Crystal  Symmetry  Case  Functional  Remark  WF [eV]
Ni4Al  Imma  (001)-oriented surface, thickness t = 11.9 Å  optPBE-vdW  -  4.50
PdNi4  -  (100) film, about 7 Å thick ({211} on the underlying cubic axes), with Pt for the outermost Ni  r²SCAN  doubtful  5.13
Sc4Ir2Rh  R-3m  (10-11)-oriented surface, thickness t = 7.6 Å  HSE06  -  3.01
Zr5Ga3  I4/mcm  (101)-oriented surface, thickness t = 9.5 Å  r²SCAN  -  3.66
YZnGa3  -  slab cut parallel to the (100) plane, thickness of about 8 Å, with substitution of the outermost Ga by Sn  HSE06  -  3.86
ScPtAg  P4/nmm  (100) surface, 8.7 Å film  TM  -  3.86
RuIr3  P63/mmc  (10-10) surface, 9.4 Å film  r²SCAN  -  5.48
Fe3Al2  Fdd2  (010) surface, 9.2 Å film  HSE06  doubtful  4.30
Co7Ga3  C2/m  (110)-oriented surface, thickness t = 7.6 Å  PBEsol  -  4.66
Y4CTe2  C2/m  (110)-oriented surface, thickness t = 10.9 Å  r²SCAN  -  2.46
ordered Hf0.2Zr0.8C  I4/mmm  (110)-oriented surface, thickness t = 4.7 Å  HISS  -  3.19
Ni3AsS  -  slab cut parallel to the (010) plane, ≈13-Å-thick layer with the outermost S substituted by Se, indices in the ordered crystal's lattice basis  GAM  -  4.46
GdAl  -  slab cut parallel to the (110) plane, thickness of about 8 Å, with substitution of the outermost Al by In  PBEsol+SOC  -  3.77
Mn2B  I4/mcm  (100)-oriented surface, thickness t = 7.5 Å  r²SCAN  doubtful  3.51
LaSc2Al3  P4/mmm  (110)-oriented surface, thickness t = 9.8 Å  HSE12s+SOC  -  3.13
TiIr2In  P4/mmm  (110)-oriented surface, thickness t = 8.4 Å  PBEsol  -  4.58